With HSE06, we obtain for the (001) surface of AgCu4 in C2/m (8.2 Å film) (remark: doubtful: it includes the strain energy of another functional's geometry) a surface energy of 1.5 J/m^2.